{"compound": "HfMoGe", "space_group": "Pnma", "system": "r2SCAN structure, axes b < a < c", "method": "r2SCAN + SOC", "specific Sharvin conductance, (111) plane [×10¹⁵ S/m²]": 0.286}